We ran DFT-PBEsol on orthorhombic ScMoNi6 in Pmm2, orthorhombic and found that its DOS near EF (about ±0.4 eV) is 0.846 states/eV per atom.
When neutral antisite Zn on the C sublattice in hexagonal V4ZnC2S in P-6m2, hexagonal (32-atom cell) is calculated with BEEF-vdW, the DOS near EF (about ±0.4 eV) is 0.679 states/eV per atom.
When orthorhombic TaNbW6S12Se4 in Imm2, orthorhombic is calculated with r²SCAN+D3(BJ), the DOS near EF (about ±0.4 eV) is 0.195 states/eV per atom and the alloy formation enthalpy from the P-6m2 parent compounds NbW3S6Se2 and TaW3S6Se2 is -0.276 meV per atom.
When an Ag atom occupying a Pd lattice site in cubic TiPdZn2 in F-43m, cubic (1 in 8) is calculated with r²SCAN+SOC, the DOS near EF (about ±0.4 eV) is 0.413 states/eV per atom.
When a neutral vacancy on the Ta sublattice (6-fold site) in trigonal Ta5MoN6 in P31m, trigonal (36-atom cell) is calculated with r²SCAN+SOC, the DOS near EF (about ±0.4 eV) is 0.170 states/eV per atom.
When a Pt atom occupying a Pd lattice site (site 3 of 3) in monoclinic Pd5Sn in C2/m, monoclinic (1 in 30) is calculated with DFT-HSE06, the DOS near EF (about ±0.4 eV) is 0.456 states/eV per atom.
We ran PBEsol+SOC on a Hf atom occupying a Ti lattice site in hexagonal TiPo in P6_3/mmc, hexagonal (25% Hf) and found that its DOS near EF (about ±0.4 eV) is 0.745 states/eV per atom.
We ran PBEsol+SOC on hexagonal TaCrB4 in P6/mmm, hexagonal and found that its DOS near EF (about ±0.4 eV) is 0.446 states/eV per atom, its maximum site-projected spin moment is 1.671 μB and its largest orbital moment magnitude on any atom is 0.011 μB.
We ran DFT-PBEsol on Hf4Sb2AsP in P-3m1 (remark: doubtful) and found that its DOS near EF (about ±0.4 eV) is 0.247 states/eV per atom.
We ran mBEEF on a Bi atom occupying a Si lattice site (6-fold site) in hexagonal Pt2Si3 in P6_3/mmc, hexagonal (4.17% Bi) and found that its DOS near EF (about ±0.4 eV) is 0.299 states/eV per atom.
We ran DFT-HSE06 on a neutral vacancy on the Zr sublattice (8-fold site) in hexagonal Zr10Ga3Sb3 in P-62m, hexagonal (32-atom cell) and found that its DOS near EF (about ±0.4 eV) is 0.468 states/eV per atom.
We ran r²SCAN+SOC on a neutral C interstitial in Ag2In6Sn in Cm (27-atom cell) and found that its DOS near EF (about ±0.4 eV) is 0.386 states/eV per atom.
We ran OFR2 on a Rh atom occupying a Si lattice site in trigonal TaSi2 in P3_112, trigonal (1 in 18) and found that its DOS near EF (about ±0.4 eV) is 0.357 states/eV per atom.
We ran DFT-r2SCAN on P substituting for Se in Rh3Bi2Se2 in C2/m (25% P) and found that its DOS near EF (about ±0.4 eV) is 0.467 states/eV per atom.
When monoclinic Sn2Ge3 in C2, monoclinic is calculated with r²SCAN+rVV10, the DOS near EF (about ±0.4 eV) is 0.034 states/eV per atom.
When Te substituting for Ti in 1T-TiSe2 in P-3m1 (1 in 9) is calculated with r²SCAN+D3(BJ) (remark: doubtful: the average over energy may be far from the value at the Fermi level itself, and can even change the other way), the DOS near EF (about ±0.4 eV) is 0.245 states/eV per atom.
We ran DFT-r2SCAN on a neutral vacancy on the Pd sublattice (site 1 of 3) in tetragonal Ca2Pd4CuAs3 in P-4m2, tetragonal (30-atom cell) and found that its DOS near EF (about ±0.4 eV) is 0.472 states/eV per atom.
We ran MS-B86bl on trigonal Ti10Si7 in P-31m, trigonal and found that its DOS near EF (about ±0.4 eV) is 0.686 states/eV per atom.
When a Pb atom occupying a Pt lattice site in tetragonal Fe2Pt2Ni3 in I4/mmm, tetragonal (1 in 10) is calculated with r²SCAN-L, the DOS near EF (about ±0.4 eV) is 1.063 states/eV per atom, the spin polarisation near the Fermi level is -58.42 %, the net spin magnetization integrated over the cell is 40.12 μB and the maximum site-projected spin moment is 2.885 μB.
When cubic Ti3AuC in Pm-3m, cubic is calculated with DFT-PBEsol, the DOS near EF (about ±0.4 eV) is 0.687 states/eV per atom.
When rhombohedral Au2SnSb2 in R-3m, rhombohedral is calculated with DFT-r2SCAN, the DOS near EF (about ±0.4 eV) is 0.466 states/eV per atom.
We ran r²SCAN+SOC on Ge substituting for Al in MgSc2Ru4Al in P4/mmm (1 in 4) and found that its DOS near EF (about ±0.4 eV) is 0.938 states/eV per atom.
When neutral antisite Cr on the Nb sublattice in rhombohedral Nb2Cr3Si in R-3m, rhombohedral (24-atom cell) is calculated with LAK, the DOS near EF (about ±0.4 eV) is 0.578 states/eV per atom, the spin polarisation near the Fermi level is 10.57 %, the net spin magnetization integrated over the cell is 1.151 μB and the maximum site-projected spin moment is 2.745 μB.
We ran r²SCAN+rVV10+SOC on monoclinic In2SnGeTe4 in P2/m, monoclinic and found that its DOS near EF (about ±0.4 eV) is 0.380 states/eV per atom.